Computed values

Compound, Symmetry, Functional, Remark, "Energy of mixing ΔE_mix (reference states: Au3AgIn3Sn and Cu3AgIn3Sn, both in space group Pmm2) [meV/atom]"
Cu3Au3Ag2In6Sn2, Fmm2, SG4, doubtful: it includes the strain energy of another functional's geometry, 11.59